Simulation summary

r2SCAN+D3(BJ) gives Pt₃TeS₅ (space group No. 8) (+1.5% strain applied along the [010] axis) a density of states within about 0.2 eV of the Fermi level of 0.099 states/eV per atom, an energy relative to the unstrained cell of 2.054 meV/atom and a uniaxial stress, positive in tension of 2.198 GPa.
TM gives NiAg (space group No. 166) a density of states within about 0.2 eV of the Fermi level of 0.844 states/eV per atom, a mean Fermi velocity of 3.456 10⁵ m/s, a spin polarisation near the Fermi level of -59.73 % and a largest spin moment on one atom of 0.611 μB.
r2SCAN+rVV10 gives TiV₃C₄ (space group No. 25) an energy of formation of -0.12 eV per atom.
PBEsol predicts that ScGe (space group No. 63) has a lowest optical phonon at the zone centre (negative if imaginary) of 113.8 cm⁻¹.
MACE-MPA-0 (machine-learned potential) gives CaTi2O5 (space group C2) a volume of 12.3 Å³ per atom.
MACE-MPA-0 (machine-learned potential) gives Pt3Cu2 (space group R-3m) (at 8 GPa) a lowest optical phonon at the zone centre (negative if imaginary) of 50.37 cm⁻¹.
r2SCAN+D3(BJ) predicts that KInSiGeO6 (space group C2) (remark: doubtful) has a hole mass (harmonic mean over directions) of 3.853 m_e.
PBEsol gives AuSn (space group No. 11) (remark: doubtful) an energy relative to the P63/mmc structure of 20.38 meV/atom.
optPBE-vdW gives TaWMo₂N₄ (space group No. 38) (remark: doubtful: it includes the strain energy of another functional's geometry) an energy of formation of -0.59 eV per atom.
PBEsol gives Mg₃Zn₃S₂Te₄ (space group No. 156) a lowest optical phonon at the zone centre (negative if imaginary) of 21.50 cm⁻¹.
PET-OMat-S (machine-learned potential) gives In₂Ga₄P₃As₃ (space group No. 156) an energy of formation of -0.29 eV per atom.
TM predicts that GeSi₅C₅Sn (space group No. 156) (+0.8% (0001) biaxial strain) has a density of states within about 0.4 eV of the Fermi level of 0.121 states/eV per atom, an energy relative to the unstrained cell of 1.852 meV/atom and a mean in-plane stress, positive in tension of 2.896 GPa.
r²SCAN predicts that CsYIn₂BrCl₅ (space group No. 1) has a mean electron mass of 0.94 electron masses.
HSE06 predicts that WNi₂ (space group No. 71) has a transverse speed of sound in a polycrystal of 2.906 km/s and an elastic Debye temperature of 422.8 K.
HSE06 predicts that TiHf₄AlC₂ (space group No. 187) has a lowest optical phonon at the zone centre (negative if imaginary) of 52.39 cm⁻¹.
PBEsol+SOC gives RuNi₄ (space group No. 166) a density of states within about 0.2 eV of the Fermi level of 1.748 states/eV per atom, a largest spin moment on one atom of 0.598 μB and a largest orbital moment on one atom, in size of 0.049 μB.